DFT results

crystal	space group	system	measured	method	remark	specific surface energy [J m⁻²]
Na3As(0001)	P63cm	-	-	r²SCAN+rVV10	-	0.40
K3NaSn4O6	R3	(10-11) surface	-	r²SCAN	may be polar	0.54
CdZn3As2Cl2(001)	Pmc21	-	-	r²SCAN+rVV10	-	0.28
6H-GaAs(21-30)	-	-	GaAs (F-43m): surface energy = 0.87 J/m² ((110) face, fracture energy, fracture experiments)	r²SCAN	-	0.76
Sr3AlN3	C2/m	(111) surface	-	r²SCAN+rVV10	-	1.02
NbMo2ZnN(001)	P4/nmm	-	-	GGA-PBEsol	-	1.01
Hf2NbC2(131)	C2/c	-	-	r²SCAN	-	2.07
Ti2Ni4Pd5Al	P4/mmm	(112) surface, no spin	-	r²SCAN	-	2.12
MnGaAl2	I4/mmm	(110) surface	-	r²SCAN	-	1.13
Sr2SnGeO6	I4/m	(121) surface	-	r²SCAN	-	1.20
CuAu2NbSe4	P-42m	(110) surface	-	r²SCAN+rVV10	-	0.63
Mg2RhTe3(20-21)	P63/mmc	-	-	r²SCAN	-	0.42
CdAl3PbAs5(001)	P1	-	-	r²SCAN	-	0.73
Fe2Co(01-12)	P-3m1	-	-	r²SCAN	-	2.81
K3Zn3As2P	Cmcm	(001) surface	-	r²SCAN	may be polar	0.49
TiMo3C4	Pm	(100) surface	-	r²SCAN	-	2.37